| crystal | space group | case | theory | remark | result | lab value |
|---|---|---|---|---|---|---|
| Hf3SiO8 | Pmm2, no. 25 | - | GGA-PBEsol | - | effective mass of electrons 0.52 mₑ | - |
| aluminum gallium phosphide AlGa2P3 | P3m1, no. 156 | - | GFN1-xTB (tight binding) | - | K_0 69 GPa | - |
| lead bismuth titanium oxide PbBi2TiO6 | R3, no. 146 | +2% isotropic strain within the (0001) plane | r²SCAN | - | calculated direct gap E_g,dir 2.634 eV | - |
| α-ferric oxide | R-3c, no. 167 | - | LDA+U | doubtful: the run may have ended in a false, metastable or unconverged electronic or spin state | maximum spin magnetic moment on a single atom 4.111 μ_B | ordered moment = 4.9 μB (α, for Fe, 4.2 K) |